DFT results

[HSE06 ΔSCF on r2SCAN+rVV10 geometries] amorphous HfO2 with 6.7 OH per nm², O atom (in C4H10AlO; bonded to C and Al, and to Hf of the surface) of the adsorbed product of the step O-H* + AlMe2(OiPr) → O-AlMe(OiPr)* + CH4, coverage 0.84 per nm² (remark: not checked against measurements; one small patch, and a learned potential made the glass; the product may have lower forms): O 1s CLS vs. the central O of C–O–Al in gaseous Me2AlOiPr = -0.46 eV
[PBEsol ΔSCF on r2SCAN geometries] hexagonal La2O3 (P-3m1), Cu on La's site, charge -2, atom: O with 3 La at 2.30 to 2.33 Å, 2.5 Å from the defect (remark: such values missed their lab check): O 1s core-level shift relative to the same site in the perfect crystal = -0.62 eV, O 1s XPS chemical shift vs. the mean of all oxygen sites in the defect-free crystal = -0.49 eV
[HSE06 ΔSCF on r2SCAN+rVV10 geometries] hydroxylated anatase TiO2(001) slab with 4.7 terminally bound OH per nm² of surface, O atom (in C2H8NOTi; bonded to H and Ti) of the adsorbed product of the step (O)2Ti(NMe2)2* + H2O → (O)2Ti(NMe2)(OH)* + HNMe2 (earlier: Ti(NMe2)4 binds at O-H and loses NMe2 as HNMe2, then the grafted group loses NMe2 as HNMe2 to another O-H), adsorbed at a surface density of 0.78 × 10¹⁴ per cm² (remark: not checked against measurements; the real surface's full reconstruction is left out; one NMe2 had taken a further hydrogen beforehand, which the equation doesn't show; the product may have lower forms): O 1s CLS relative to O coordinated to 2 H in an isolated H2O molecule = -2.24 eV
[LAK ΔSCF on r2SCAN geometries] a-In–Ga–Zn–O with cation ratio In:Ga:Zn = 1:3:6, O atom (of a hydroxyl; neighbours Ga at 1.96 Å (which has 5 O), Zn at 2.00 Å (4 O); H at 0.976 Å; 0.98 Å from the defect) at interstitial H (charge +1; as a hydroxyl; nearest metals Ga at 2.4 Å, Zn at 2.6 Å, Zn at 2.6 Å, Ga at 2.8 Å and Zn at 3.1 Å) (remark: a learned potential made the glass; without the cell's charged background, about 0.2 eV higher per unit of positive charge): O 1s BE shift vs. mean O BE of the defect-free film = 1.39 eV
[LAK ΔSCF on r2SCAN geometries] amorphous ternary oxide containing indium and gallium in a mole ratio of 3 to 1, O atom (of a hydroxyl; neighbours In at 2.20 Å (which has 5 O), In at 2.24 Å (6 O), In at 2.27 Å (6 O); H at 1.017 Å; 1.02 Å from the defect) at an O vacancy holding two H (charge +2; as one H on metal and a hydroxyl; the missing O was bonded to 4 In; nearest metals In at 2.2 Å, In at 2.2 Å, In at 2.2 Å, In at 2.7 Å and In at 3.8 Å) (remark: a learned potential made the glass; without the cell's charged background, about 0.2 eV higher per unit of positive charge): O 1s BE shift vs. mean O BE of the defect-free film = 1.26 eV
[PBEsol ΔSCF on r2SCAN+rVV10 geometries] α-cristobalite SiO2(101) slab with single (Q3) silanols at a coverage of 4.9 nm⁻², O atom (in a molecule with no bond to the surface; bonded to B and C; accepting an H bond from O; one of 3 alike) of intact adsorbed B(OMe)3, adsorbed at a surface density of 0.61 × 10¹⁴ per cm² (remark: not checked against measurements): core-level O 1s binding-energy shift (relative to O bonded to B and C in gaseous B(OMe)3) = 0.69 eV
[r2SCAN ΔSCF] amorphous In-Zn oxide (In:Zn = 2:1), O atom (of a hydroxyl; neighbours In at 2.13 Å (which has 6 O), In at 2.16 Å (6 O); H at 0.992 Å; 0.99 Å from the defect) at interstitial H (charge +1; as a hydroxyl; nearest metals In at 2.6 Å, In at 2.7 Å, In at 3.0 Å, In at 3.1 Å and In at 3.1 Å) (remark: a learned potential made the glass; includes a lasting rearrangement of the glass; without the cell's charged background, about 0.2 eV higher per unit of positive charge): O 1s BE shift vs. mean O BE of the defect-free film = 0.88 eV
[LAK ΔSCF on r2SCAN geometries] amorphous In2O3, O atom (neighbours In at 2.09 Å (which has 6 O), In at 2.09 Å (6 O), In at 2.11 Å (5 O); 3.87 Å from the defect) at an O vacancy holding one H (charge -1; as H on metal; the missing O was bonded to 3 In; nearest metals In at 1.7 Å, In at 1.9 Å, In at 2.2 Å, In at 3.3 Å and In at 3.7 Å) (remark: not checked against measurements; a learned potential made the glass; the structure isn't a minimum in HSE06; it may ionize in a larger cell; metals trap two of the electrons, and in HSE06 such forms are almost never as stable as charge +1; without the cell's charged background, about 0.2 eV higher per unit of positive charge): O 1s BE shift vs. mean O BE of the defect-free film = -0.55 eV
[HSE06 ΔSCF on r2SCAN geometries] amorphous ternary oxide containing gallium and zinc in a mole ratio of 2 to 1, O atom (neighbours Ga at 1.87 Å (which has 3 O), Ga at 1.88 Å (5 O), Ga at 1.98 Å (5 O); 3.06 Å from the defect) at an O vacancy (charge 0; the missing O was bonded to 3 Ga; nearest metals Ga at 1.4 Å, Ga at 1.6 Å, Ga at 2.0 Å, Zn at 3.4 Å and Ga at 3.5 Å) (remark: not checked against measurements; a learned potential made the glass): O 1s BE shift vs. mean O BE of the defect-free film = -0.55 eV
[HSE06 ΔSCF] GaN(0001) with an overlayer of Al2SiO5, added O atom (bonded to 3 Ga at 1.90 to 1.92 Å; 1.2 Å into the GaN from the interface at the N face (000-1) of GaN) at an N dangling bond (backed by three Ga) with O in place of the N (charge 0; 1.2 Å into the GaN from the interface at the N face (000-1) of GaN) in a stack (remark: atoms' shifts narrowly missed their lab check; one small model of the interface; includes this model's interface dipole): O 1s core-level shift with respect to the mean binding energy in the interior of a-Al2SiO5 without the defect = -0.44 eV
[PBEsol ΔSCF on HSE06 geometries] Hf0.5Zr0.5O2 on SiO2 (both amorphous), O atom (bonded to 1 Zr at 1.90 Å and 1 Hf at 1.96 Å with an angle of 155°; 3.6 Å from the defect's centre; 1.3 Å into the amorphous Hf0.5Zr0.5O2 from the interface) at an O vacancy (charge 0; 2.7 Å into the amorphous Hf0.5Zr0.5O2 from the interface) in a stack (remark: atoms' shifts narrowly missed their lab check; one small model of the interface): O 1s core-level shift (CLS) referenced to the same atom in the defect-free cell = 0.20 eV, initial-state component of the O 1s CLS vs. the same atom in the defect-free cell = 0.19 eV, screening part of the defect-induced O 1s core-level shift (same atom, with vs. without the defect) = 0.01 eV
[PBEsol ΔSCF on HSE06 geometries] HfO2 on InGa3Zn2O8 (both amorphous), O atom (bonded to 1 H at 0.96 Å, 1 Zn at 1.99 Å, 1 In at 2.17 Å and 1 Hf at 2.36 Å; bonded to the added H; 0.1 Å into the amorphous InGa3Zn2O8 from the interface) at a Ga vacancy with added 2 H (charge +2; spin moment 1 μB; 2.3 Å into the amorphous InGa3Zn2O8 from the interface) in a stack (remark: atoms' shifts narrowly missed their lab check; one small model of the interface; the mean of any spin-split line; includes a wider rearrangement of the stack; an unsure alignment; atoms move off their sites; the passivant doesn't stay bonded at the defect): O 1s core-level shift with respect to the mean binding energy in the interior of a-InGa3Zn2O8 without the defect = 1.48 eV